DFT results

crystal; space group; system; theory; result
α-germanium monoselenide; -; H_i; DD-RSH-CAM; "dNN(H–Ge) at q = +1 1.52 Å; dNN(H–Ge) at q = -1 1.75 Å"
diamond-cubic germanium; Fd-3m; H_i; r2SCAN; "dNN(H–Ge) at q = +1 1.63 Å; dNN(H–Ge) at q = -1 1.64 Å"
cristobalite-like germanium diselenide; I-42d; H_Se; HSE06; "dNN(H–Ge) at q = +1 1.53 Å; magnitude of the H displacement from its lattice site for defect charge +1 0.81 Å; dNN(H–Ge) at q = 0 1.79 Å; magnitude of the H displacement from its lattice site for defect charge 0 0.94 Å; dNN(H–Ge) at q = -1 1.53 Å; magnitude of the H displacement from its lattice site for defect charge -1 0.93 Å"